| Crystal | Space group | Case | Theory | Volume [Å³/atom] |
|---|---|---|---|---|
| WVS4 | P-6m2 | (10-10) plane strained biaxially by -3% | PBE+D3(BJ) | 16 |
| Fe$_2$Ni$_5$ | Immm | - | MACE-MPA-0 (machine-learned potential) | 11 |
| Hf$_5$ZrN$_6$ | P2/m | +0.5% uniaxial strain along [010] | PET-MAD-S 1.6 (machine-learned potential) | 12 |
| Ga4Al2P5As | Pmm2 | at 3 GPa | DFT (PBEsol) | 20 |
| BaZrP2O8 | P-3m1 | - | DFT (PBEsol) | 15 |
| Ge3SiO8 | C2/m | -1% uniaxial strain along [001] | DFT (PBE) | 9 |
| LiCuB2C2 | Imm2 | - | PET-OMAD-S (machine-learned potential) | 8 |
| WSSe | P$\bar{6}$m2 | - | GFN1-xTB (tight binding) | 18 |